## tetragonal AlGaRh₂Mn₂Ti₂ (space group No. 115)
N12 results
electronic DOS in a window of about ±0.4 eV centered on the Fermi energy: 0.948 states/eV per atom
electron spin polarization in an energy window around EF: -68.43 %
largest atomic spin magnetic moment: 1.058 Bohr magnetons

## rhombohedral Ti₂AlN (titanium aluminum nitride) (space group No. 160)
HSE12 results
electronic DOS in a window of about ±0.4 eV centered on the Fermi energy: 0.308 states/eV per atom

## BiSb2GaTe6 (space group Cm), neutral Sb vacancy (site 2 of 2), 30-atom cell
HISS results
electronic DOS in a window of about ±0.4 eV centered on the Fermi energy: 0.314 states/eV per atom

## tetragonal ordered Cd₀.₅Hg₀.₅S (space group No. 123)
r2SCAN+rVV10 results
electronic DOS in a window of about ±0.4 eV centered on the Fermi energy: 0.210 states/eV per atom
enthalpy of mixing ΔH_mix from the Fm3̄m end members CdS and HgS: 7.136 meV atom⁻¹

## La3YRu4Pb4Si4 (space group Cm)
r²SCAN results
electronic DOS in a window of about ±0.4 eV centered on the Fermi energy: 0.406 states/eV per atom
enthalpy of mixing ΔH_mix from the P21/m end members LaRuPbSi and YRuPbSi: 5.784 meV atom⁻¹

## orthorhombic ordered CoAs₀.₂₅Sb₀.₇₅ (space group No. 25)
r²SCAN results
electronic DOS in a window of about ±0.4 eV centered on the Fermi energy: 0.657 states/eV per atom

## tetragonal La₃Cu₂BiO₈ (lanthanum copper bismuth oxide) (space group No. 99), Li_Cu (site 1 of 2), sublattice concentration 1/4
GGA-PBEsol results
remark: doubtful: the average over energy may be far from the value at the Fermi level itself, and can even change the other way
electronic DOS in a window of about ±0.4 eV centered on the Fermi energy: 0.244 states/eV per atom

## Ti₃C₂Si MAX phase, Li_Ti (6-fold site), with 5.56% lithium
DFT-LDA results
electronic DOS in a window of about ±0.4 eV centered on the Fermi energy: 0.312 states/eV per atom